First-principles data

Task: estimate the TASK result for an O vacancy with added 2 H near the interface of amorphous HfO2 on amorphous SiO2 (model 2) (0.3 Å into the amorphous HfO2 from interface 1) (remark: one site in one model; a metastable level in HSE06; the same calculation in HSE06 missed its lab check).
Answer: transition level above valence band of amorphous HfO2 (+1/0) 0.88 eV